Computed values

perovskite strontium chromite / r²SCAN / equilibrium crystal shape (ECS) elongation 1 / Wulff shape flatness 1 / percentage of total facet area from the dominant form in the equilibrium morphology 100 % / Wulff-averaged surface energy 0.756 J m⁻² / E_form (5 nm NP) -2.611 eV/atom / sphericity Ψ of the equilibrium particle shape 0.95
Sr2NiScPO3 in P4/nmm / r²SCAN / equilibrium crystal shape (ECS) elongation 1 / Wulff shape flatness 1.01 / percentage of total facet area from the dominant form in the equilibrium morphology 60 % / Wulff-averaged surface energy 0.94 J m⁻² / E_form (5 nm NP) -2.493 eV/atom / sphericity Ψ of the equilibrium particle shape 0.83
stannite-type Cu2ZnGeTe4, without spin polarization / HSE06 / theoretical minimum direct band gap 0.58 eV / crystallographic density Dx 5.86 g/cm^3 [expt.: Cu2ZnGeTe4 (stannite, I-42m): density = 6.067 g/cm³ (300 K, X-ray)]
AgInS2 in Pna21, Sr on In's site / the study of a defect (r²SCAN, against HSE06's band edges) / formation energy of the defect with the Fermi level at mid-gap, under growth conditions that favour it 1.33 eV
tetragonal UPd5Al2 in #139 / r²SCAN / crystallographic density Dx 10.62 g/cm^3 / decomposition energy ΔEd (compound minus competing phases) 2 meV/atom / crystal binding energy relative to isolated atoms 4.94 eV/atom / DOS at the Fermi level 0.62 per eV per atom
rhombohedral MnGa in #166 / r²SCAN / theoretical band gap Eg 0.00 eV
Na8Tl7Ni8InF48 in P312, (10-11) surface / r²SCAN / γ_surf 0.47 J m⁻²
rhombohedral silicon monotelluride in #166 / r²SCAN+rVV10 / volume 25.9 Å3/atom
tetragonal KFeP in #129 / r²SCAN+rVV10 / volume 20.5 Å3/atom
C49 HfSi2 in Cmcm, (131) surface / GGA-PBEsol / vacuum work function 4.39 eV [expt.: HfSi2 (Cmcm): work function = 4.51 eV (298 K)]
cubic Gd7TmV8F48 in #225 / r²SCAN+U / crystallographic density Dx 3.77 g/cm^3 / decomposition energy ΔEd (compound minus competing phases) 68 meV/atom
cubic Bi5S8(100) surface in #216 / RPBE (remark: relaxed again to a volume 9% larger than its try's) / DFT (RPBE) adsorption energy for O* 1.66 eV
trigonal yttrium oxysulphide / HSE06 / theoretical band gap Eg 4.14 eV [expt.: band gap = 4.7 eV]
orthorhombic yttrium orthoaluminate in #62 / r²SCAN+rVV10 / elastic shear modulus 127 GPa / elastic modulus (E) 319 GPa
tetragonal KMgSb(001) surface in #129 / r²SCAN+rVV10 / ionization potential (IP) 2.40 eV
orthorhombic Sr3Pd2O5 in #71 / r²SCAN / bulk modulus K 114 GPa